Simulation summary

La3PdSn3Ge2 (P-62m) by PET-MAD-S 1.6 (machine-learned potential) (remark: without LO-TO splitting) -> top zone-centre optical mode 150 cm^-1
Hg2 Mg1 S3 (Cmc2₁) by DFT (PBEsol) (remark: without LO-TO splitting) -> top zone-centre optical mode 342 cm^-1
Ga1 Ni1 Pt4 (Cmmm) by PET-OMat-S (machine-learned potential) (remark: without LO-TO splitting) -> top zone-centre optical mode 234 cm^-1
Zr2BTe (P63/mmc) by DFT (PBEsol) (remark: without LO-TO splitting) -> top zone-centre optical mode 508 cm^-1